Computed values

transition-state theory on r²SCAN+rVV10 run on Si(100)-(2×1) slab fully F-capped at the dimers, one F per dimer atom, etch step (*Si)2SiF2 + HF(g) → (*Si)SiF3 + *SiH (HF breaking the Si-Si back bond; once the site has reacted with 1 F2), simulation cell with a 1.18 nm² cross-section parallel to the surface (remark: this method missed its lab check on barriers) finished: lg(r/s⁻¹) per free surface site at 25 °C, starting from the gas at a pressure of 1 Torr = -13.3, lg(r/s⁻¹) per free surface site at 250 °C, starting from the gas at a pressure of 1 Torr = -6.5, lg(r/s⁻¹) per free surface site at 600 °C, starting from the gas at a pressure of 1 Torr = -2.7, log10 k_ads→TS (s⁻¹) at 25 °C, adsorbed state as reactant = -9.3, log10 k_ads→TS (s⁻¹) at 250 °C, adsorbed state as reactant = -0.1, log10 k_ads→TS (s⁻¹) at 600 °C, adsorbed state as reactant = 4.7
transition-state theory on ωB97M-V//r²SCAN+rVV10 run on silanol-terminated SiO2(101) in the α-cristobalite structure, α_OH = 4.9 OH/nm² (single silanols only), reaction O-BCl2* + H2O → O-BCl(OH)* + HCl (co-reactant's ligand exchange; following O-H* + BCl3 → O-BCl2* + HCl; the grafted B is bonded to one O of the surface), cell cross-section 1.63 nm² parallel to the surface (remark: r2SCAN+rVV10 missed its lab check on barriers) finished: log rate (base 10, s⁻¹ per free site) with the gas at 1 Torr as the initial state, at 200 °C = 4.3, log rate (base 10, s⁻¹ per free site) with the gas at 1 Torr as the initial state, at 300 °C = 3.6, log rate (base 10, s⁻¹ per free site) with the gas at 1 Torr as the initial state, at 400 °C = 3.1, log10 k_ads→TS (k in s⁻¹) at 100 °C = 6.0, log10 k_ads→TS (k in s⁻¹) at 200 °C = 7.3, log10 k_ads→TS (k in s⁻¹) at 300 °C = 8.2